Simulation summary

MoO (No. 2) was studied in r2SCAN, where its calculated E_gap equals 0.59 eV.

Within r2SCAN+U, Y₈Cu₄MnFe₃O₂₀ (No. 6) is found to have a calculated E_gap of 1.44 eV.